N3NbTaV (Amm2, No. 38) by SevenNet-0 (machine-learned potential) → energy of formation -0.9 eV per atom
Au2H2PCl (Pm) by PBE+D3(BJ) → energy of formation 0.1 eV per atom
P2PtSn3 (P1, No. 1) by BLYP (remark: doubtful: it includes the strain energy of another functional's geometry) → energy of formation -0.1 eV per atom
Ti2N2O (Cmc21) by PBE → energy of formation -1.8 eV per atom
S2Sb2SnTe2 (I-4m2, No. 119) by PBE → energy of formation 0.0 eV per atom
Ba2BiO6Ta (Pmm2, No. 25) by r2SCAN (remark: doubtful: it includes the strain energy of another functional's geometry) → energy of formation -2.7 eV per atom
AlIn5Li6 (P3m1, No. 156) by PBEsol (remark: doubtful: it includes the strain energy of another functional's geometry) → energy of formation -0.3 eV per atom
AlAs2In3Sb2 (Pm, No. 6) by PET-OMAD-S (machine-learned potential) → energy of formation -0.2 eV per atom